First-principles data

BLYP gives tetragonal RbCsMgBr₂Cl₂ (I4mm, tetragonal) an electron effective mass of 0.39 m_e.